First-principles data

| Formula | Space group | Case | Functional | Remark | Result | measured |
|---|---|---|---|---|---|---|
| Be2TeSe | I-42d | electrons | HSE06 with spin–orbit coupling | - | (S²σ/τ)_max at room temperature 9.1 ×10¹⁰ W/(m K² s); (S²σ/τ)_max at T = 600 K 25 ×10¹⁰ W/(m K² s); (S²σ/τ)_max at T = 900 K 45 ×10¹⁰ W/(m K² s) | - |
| triclinic NdVO3 | P-1 | - | r2SCAN+U | 4f levels left out | ΔE_hull 0.0 meV per atom; theoretical density 6.79 g cm⁻³; M_tot (excl. 4f) 0.00 μB per formula unit | NdVO3 (perovskite, Pnma): density = 6.868 g/cm³ (from unit-cell volume) |
| monoclinic RbAgZrSeS2 | P21/m | at 300 kelvin | r2SCAN+rVV10 | - | median speed of the phonons responsible for heat conduction along the hardest heat-flow direction 1.4 km/s; median lifetime of phonons carrying heat along the worst-conducting direction 21 ps | - |
| tetragonal Mg2CdZnO4 | I-42m | - | DFT-r2SCAN | - | highest electromechanical coupling k² in the thickness-shear mode 14.0 %; max. e31,f (clamped film) 0.86 C/m²; maximum piezoelectric energy-harvesting figure of merit (FOM) 11.5 GPa | - |
| IrSn4 | P3121 | at 300 K | DFT-r2SCAN | - | cubic anharmonic force as a percentage of the harmonic force at classical thermal displacements 18; percentage contribution of four-phonon processes to the scattering of heat-carrying phonons 4; percentage contribution of tunneling to thermal conductivity 7 | - |
| Ruddlesden-Popper Sr2ZrO4 | I4/mmm | holes | HSE06 with spin–orbit coupling | - | Seebeck coefficient at 900 K and a carrier concentration of 1e+18 cm⁻³ 785 μV/K; Seebeck coefficient at 900 K and a carrier concentration of 1e+19 cm⁻³ 587 μV/K; Seebeck coefficient at 900 K and a carrier concentration of 1e+20 cm⁻³ 390 μV/K; Seebeck coefficient at 900 K and a carrier concentration of 1e+21 cm⁻³ 203 μV/K | - |
| Lu2MgS4 | Fd-3m | - | DFT-r2SCAN | - | average frequency weighted by the Lu partial VDOS 104 cm⁻¹; average frequency weighted by the Mg partial VDOS 240 cm⁻¹; average frequency weighted by the S partial VDOS 242 cm⁻¹ | - |
| Cs3Tb2Br9 | R-3c | - | r2SCAN+rVV10 | - | one-dimensional rms displacement of Cs atoms at 298 K 0.186 Å; one-dimensional rms displacement of Tb atoms at 298 K 0.137 Å; one-dimensional rms displacement of Br atoms at 298 K 0.174 Å | - |
| orthorhombic TiS5 | Cmcm | - | r2SCAN+rVV10 | - | enthalpy of formation -0.7 eV per atom | - |
| brownmillerite Sr2MnGaO5 | - | at 600 kelvin | r2SCAN+U | - | cutoff frequency for 50% of the phonon heat transport 61 cm⁻¹; cutoff frequency for 90% of the phonon heat transport 354 cm⁻¹ | - |
| trigonal CsSb(PO4)2 | P-3 | at 600 kelvin | DFT-r2SCAN | - | cubic anharmonic force as a percentage of the harmonic force at classical thermal displacements 19; percentage contribution of four-phonon processes to the scattering of heat-carrying phonons 29; percentage contribution of tunneling to thermal conductivity 25 | - |
| monoclinic Ca2WO5 | P21/c | electron transport | r2SCAN with spin–orbit coupling | - | Seebeck coefficient at 900 K and a carrier concentration of 1e+18 cm⁻³ -801 μV/K; Seebeck coefficient at 900 K and a carrier concentration of 1e+19 cm⁻³ -602 μV/K; Seebeck coefficient at 900 K and a carrier concentration of 1e+20 cm⁻³ -404 μV/K; Seebeck coefficient at 900 K and a carrier concentration of 1e+21 cm⁻³ -204 μV/K | - |
| orthorhombic ZnSiAsP | I212121 | - | r2SCAN with spin–orbit coupling | - | Seebeck coefficient α at 900 K without doping -35 μV/K | - |
| orthorhombic Ge2S3 | Pnma | electron transport | HSE06 with spin–orbit coupling | - | Seebeck coefficient at 900 K and a carrier concentration of 1e+18 cm⁻³ -512 μV/K; Seebeck coefficient at 900 K and a carrier concentration of 1e+19 cm⁻³ -506 μV/K; Seebeck coefficient at 900 K and a carrier concentration of 1e+20 cm⁻³ -311 μV/K; Seebeck coefficient at 900 K and a carrier concentration of 1e+21 cm⁻³ -119 μV/K | - |
| SrYAgTe3 | P21/m | at 300 K | r2SCAN+rVV10 | - | median velocity of phonons carrying heat along the best-conducting direction 1.2 km/s; median lifetime of heat-carrying phonons along the direction of highest thermal conductivity 5.6 ps | - |
| monoclinic AgBiO2 | P21/m | at 600 kelvin | r2SCAN+rVV10 | - | b-axis lattice thermal conductivity 2.9 W/mK | - |
| orthorhombic Zn2SiO5 | Imm2 | at 300 kelvin | DFT-r2SCAN | - | intragrain lattice thermal conductivity along a for a grain size of 100 nm 2.3 W/mK; grain-interior phonon thermal conductivity parallel to b at 100 nm grain size 2.7 W/mK; single-grain lattice thermal conductivity κ_l (c axis, 100 nm grain) 2.5 W/mK | - |
| monoclinic Ba4Bi3SbO12 | C2/m | electron transport | r2SCAN with spin–orbit coupling | The undoped crystal's own electrons and holes change the coefficient by 10 μV/K or more up to 10¹⁸ per cm³ at 900 K, and the second set's often at heavier doping and lower temperature too. Those values hang on the gap, and on giving electrons and holes the same relaxation time. r2SCAN usually makes a gap too narrow. HSE06 gives these bands a gap of 1.33 eV | Seebeck coefficient at 600 K and a carrier concentration of 1e+18 cm⁻³ -563 μV/K; Seebeck coefficient at 600 K and a carrier concentration of 1e+19 cm⁻³ -370 μV/K; Seebeck coefficient at 600 K and a carrier concentration of 1e+20 cm⁻³ -200 μV/K; Seebeck coefficient at 600 K and a carrier concentration of 1e+21 cm⁻³ -66 μV/K | - |
| monoclinic CsVO2(SeO3) | P21 | - | DFT-r2SCAN | - | wavenumber ν̃ of the most intense IR line 672 cm⁻¹; integrated intensity of the strongest infrared absorption band 532 km/mol; infrared intensity sum 4997 km/mol; largest ω_LO among the polar modes 995 cm⁻¹ | - |
| AgRh(PO4)2 | P-1 | - | DFT-HSE06 | - | electronic part of the relative permittivity (ε_el) 5.21; refr. index 2.28; linear birefringence 0.456; electronic zero-frequency reflectivity R(0) 0.153; α_el 20.2 Å³ per formula unit | - |
| TlZn(SO4)Cl | P21/c | - | DFT-r2SCAN | - | one-dimensional rms displacement of Tl atoms at 0 K 0.050 Å; one-dimensional rms displacement of Zn atoms at 0 K 0.050 Å; one-dimensional rms displacement of S atoms at 0 K 0.048 Å; one-dimensional rms displacement of Cl atoms at 0 K 0.067 Å; one-dimensional rms displacement of O atoms at 0 K 0.072 Å | - |
| ilmenite-type ZnTiO3 | - | - | DFT-r2SCAN | - | percentage lattice strain Δa/a at 1% volume dilatation 0.26; percentage lattice strain Δc/c at 1% volume dilatation 0.48 | - |
| rhombohedral BiSb3Te6 | R-3m | - | r2SCAN+rVV10 | - | highest phonon frequency ω_max 168 cm⁻¹; mean phonon frequency 86 cm⁻¹; Debye characteristic temperature from the first moment of the phonon spectrum 165 K; largest gap in the phonon spectrum 0 cm⁻¹; energy of zero-point lattice vibrations 16.0 meV per atom; gravimetric heat capacity at constant volume (298 K) 0.183 kJ/(kg K) | - |
| ThReB4 | Cmmm | - | r2SCAN with spin–orbit coupling | The undoped crystal's own electrons and holes change the coefficient by 10 μV/K or more up to 10²¹ per cm³ at 300 K, up to 10²¹ at 600 K and up to 10²¹ at 900 K, and the second set's often at heavier doping and lower temperature too. Those values, of which some even have their sign reversed, hang on the overlap, and on giving electrons and holes the same relaxation time. r2SCAN can close a real gap. HSE06 gives these bands no gap | intrinsic σ/τ along c at room temperature 160 ×10¹⁸ per Ω m s; intrinsic σ/τ along c at 600 K 160 ×10¹⁸ per Ω m s; intrinsic σ/τ along c at 900 K 160 ×10¹⁸ per Ω m s | - |